{"compound": "YScAl2N4", "space_group": "Pmm2", "system": "(001) biaxial strain, ε = -1%", "method": "DFT (LDA)", "harmonic mean of the directional hole effective masses [m₀]": 0.425}
{"compound": "GaAlP2", "space_group": "P-4m2", "method": "PET-MAD-S 1.6 (machine-learned potential)", "Voigt–Reuss–Hill shear modulus [GPa]": 48.22, "VRH Young's modulus [GPa]": 120.3, "elastic stiffness coefficient c11 [GPa]": 153.2, "elastic stiffness coefficient c12 [GPa]": 26.81, "elastic stiffness coefficient c13 [GPa]": 58.00, "elastic stiffness coefficient c33 [GPa]": 123.1}
{"compound": "B2PN", "system": "sheet", "method": "DFT (r2SCAN)", "lowest ω_opt(Γ) (< 0 if imaginary) [cm-1]": 102.1}
{"compound": "ordered W0.75Mo0.25O3", "space_group": "P4", "system": "(001) biaxial strain, ε = -0.5%", "method": "DFT-PBEsol", "unit-cell parameter a [Å]": 5.214, "c [Å]": 7.893, "ρ_calc [g/cm³]": 6.497, "mean NN distance [Å]": 1.825, "distance from tungsten to the closest atom in its first coordination shell [Å]": 1.752, "distance from W to its farthest first-shell neighbor [Å]": 1.902}
{"compound": "ordered In0.5Al0.5P0.5As0.5", "space_group": "R3m", "method": "revPBE+D3", "atomic volume [Å³ per atom]": 24.3}
{"compound": "PbSnS2", "space_group": "P4/mmm", "method": "PET-OMat-S (machine-learned potential)", "Voigt–Reuss–Hill shear modulus [GPa]": 26.23, "VRH Young's modulus [GPa]": 68.01, "elastic stiffness coefficient c11 [GPa]": 88.90, "elastic stiffness coefficient c12 [GPa]": 58.97, "elastic stiffness coefficient c13 [GPa]": 18.70, "elastic stiffness coefficient c33 [GPa]": 130.2}
{"compound": "L11 NiCu", "space_group": "R-3m", "method": "DFT-PBE", "remark": "doubtful", "D(E) averaged from about 0.2 eV below to about 0.2 eV above EF [states/eV per atom]": 0.842}
{"compound": "Mn3Fe3Pb2", "space_group": "P-6m2", "method": "PET-OMat-S (machine-learned potential)", "formation energy per atom [eV atom⁻¹]": 0.34}
{"compound": "Ti2CN", "space_group": "Pmmn", "system": "-0.8% uniaxial strain along [010]", "method": "PET-OMat-S (machine-learned potential)", "atomic volume [Å³ per atom]": 9.9}
{"compound": "Ge3Si", "space_group": "P-3m1", "system": "+0.8% uniaxial strain along [0001]", "method": "Tersoff (force field)", "atomic volume [Å³ per atom]": 22.1}
{"compound": "MgLa2O4", "space_group": "I4/mmm", "system": "(001) biaxial strain, ε = +0.8%", "method": "LAK", "atomic volume [Å³ per atom]": 14.0}
{"compound": "Y2O2Te", "space_group": "I4/mmm", "method": "DFT-PBE", "formation energy per atom [eV atom⁻¹]": -2.98}
{"compound": "fluorite-type PtSn2", "space_group": "Fm-3m", "method": "DFT-PBEsol", "ρ_calc [g/cm³]": 10.67, "mean NN distance [Å]": 2.796, "unit-cell parameter a [Å]": 6.457, "average distance from the Sn site to its 4 nearest neighbors [Å]": 2.796, "lab value": "a = 6.43 Å (fluorite type (C1), 298 K)"}
{"compound": "AlPO4", "space_group": "I-4", "method": "DFT (r2SCAN)", "calculated energy band gap [eV]": 6.50, "lab value": "AlPO4 (phase not stated): optical gap 8.1 eV"}
{"compound": "D022 VAl3", "method": "MACE-MPA-0 (machine-learned potential)", "Voigt–Reuss–Hill shear modulus [GPa]": 80.29, "VRH Young's modulus [GPa]": 197.4, "elastic stiffness coefficient c11 [GPa]": 177.7, "elastic stiffness coefficient c12 [GPa]": 124.7, "elastic stiffness coefficient c13 [GPa]": 55.52, "elastic stiffness coefficient c33 [GPa]": 267.7}
{"compound": "KLaHf2O6", "space_group": "I-42m", "system": "-1.5% uniaxial strain along [001]", "method": "vdW-DF", "atomic volume [Å³ per atom]": 14.2}